According to r2SCAN molecular dynamics, a PKA on the W sublattice of WS$_2$ (2H polytype, bonded to 6 S, 150-atom cell at 0 K, at r2SCAN+rVV10's lattice, kicked along [-1 0.52 0.48 0.11], 36° from pointing at a bonded neighbour, on a line that passes 0.9 Å from the W atom 3.0 Å ahead, one trajectory after a recoil of 35.7 eV) has a PKA kinetic energy at t = 1056.52 fs of 0.25 eV. At the r2SCAN molecular dynamics level, a PKA on the C sublattice of SiC (P6$_3$mc) (4H polytype, on one of the polytype's inequivalent sites, bonded to 4 Si, 192-atom cell at 0 K, kicked along [-1 0.52 0.48 0.73], 45° from pointing at a bonded neighbour, on a line that passes 0.9 Å from the Si atom 4.3 Å ahead, one trajectory after a recoil of 27.1 eV) shows a PKA kinetic energy at t = 23.77 fs of 4.39 eV, a PKA kinetic energy at t = 35.57 fs of 1.24 eV, a PKA kinetic energy at t = 53.82 fs of 0.76 eV, a PKA kinetic energy at t = 81.29 fs of 0.12 eV, a PKA kinetic energy at t = 121.29 fs of 0.20 eV and a PKA kinetic energy at t = 182.94 fs of 0.03 eV. At the r2SCAN molecular dynamics level, a recoiling Sb atom in AlSb (F-43m) (bonded to 4 Al, 144-atom cell at 0 K, kicked along [0.32 -0.48 1], 26° from pointing at a bonded neighbour, on a line that passes 1.2 Å from the Al atom 2.4 Å ahead, one trajectory after a recoil of 14.3 eV) shows a PKA kinetic energy at t = 863.39 fs of 0.42 eV and a PKA kinetic energy at t = 1291.92 fs of 0.12 eV. At the r2SCAN molecular dynamics level, a PKA on the Hf sublattice of HfO$_2$ (monoclinic baddeleyite structure, axes a < b < c, β = 99°, bonded to 7 O, 192-atom cell at 0 K, kicked about 3° off [010], 38° from pointing at a bonded neighbour, on a line that passes 1.3 Å from the O atom 1.6 Å ahead, one trajectory after a recoil of 42.8 eV) shows a PKA kinetic energy at t = 9.58 fs of 37.18 eV, a PKA kinetic energy at t = 12.96 fs of 33.69 eV, a PKA kinetic energy at t = 18.29 fs of 29.56 eV, a PKA kinetic energy at t = 28.03 fs of 26.01 eV, a PKA kinetic energy at t = 40.68 fs of 22.38 eV and a PKA kinetic energy at t = 62.06 fs of 7.44 eV. At the r2SCAN molecular dynamics level, a PKA on the B sublattice of BN (hexagonal BN structure, bonded to 3 N, 192-atom cell at 0 K, at r2SCAN+rVV10's lattice, kicked about 3° off [-1010], 3° from pointing at a bonded neighbour, on a line that passes 0.1 Å from the N atom 1.4 Å ahead, one trajectory after a recoil of 39.1 eV) shows a PKA kinetic energy at t = 23.23 fs of 0.58 eV, a PKA kinetic energy at t = 35.59 fs of 0.47 eV, a PKA kinetic energy at t = 52.07 fs of 1.14 eV, a PKA kinetic energy at t = 76.81 fs of 0.19 eV, a PKA kinetic energy at t = 116.11 fs of 0.23 eV and a PKA kinetic energy at t = 171.15 fs of 0.05 eV. According to r2SCAN molecular dynamics, a recoiling N atom in Si2N2O (sinoite structure, axes c < b < a, bonded to 3 Si, 200-atom cell at 0 K, kicked along [-0.82 0.89 1], 38° from pointing at a bonded neighbour, on a line that passes 1.0 Å from the O atom 2.5 Å ahead, one trajectory after a recoil of 20.6 eV) has a PKA kinetic energy at t = 294.42 fs of 0.02 eV. According to r2SCAN molecular dynamics, a PKA on the As sublattice of ordered In$_{0.5}$Ga$_{0.5}$As (CuAu-ordered zinc blende structure, bonded to 2 Ga and 2 In, 144-atom cell at 0 K, kicked along [-1 0.89 0.53], 12° from pointing at a bonded neighbour, on a line that passes 0.5 Å from the Ga atom 2.4 Å ahead, one trajectory after a recoil of 10.9 eV) has a PKA kinetic energy at t = 60.41 fs of 0.96 eV, a PKA kinetic energy at t = 92.69 fs of 0.14 eV, a PKA kinetic energy at t = 140.48 fs of 0.94 eV, a PKA kinetic energy at t = 199.79 fs of 0.02 eV, a PKA kinetic energy at t = 304.79 fs of 0.40 eV and a PKA kinetic energy at t = 454.79 fs of 0.06 eV. At the r2SCAN molecular dynamics level, a recoiling Al atom in AlN (P63mc) (wurtzite structure, bonded to 4 N, 192-atom cell at 0 K, kicked about 3° off [10-10], 59° from pointing at a bonded neighbour, on a line that passes 0.5 Å from the N atom 3.6 Å ahead, one trajectory after a recoil of 97.2 eV) shows a PKA kinetic energy at t = 3.42 fs of 91.95 eV, a PKA kinetic energy at t = 4.72 fs of 88.89 eV, a PKA kinetic energy at t = 7.4 fs of 78.98 eV, a PKA kinetic energy at t = 10.73 fs of 49.51 eV, a PKA kinetic energy at t = 16.26 fs of 24.62 eV and a PKA kinetic energy at t = 24.11 fs of 15.06 eV.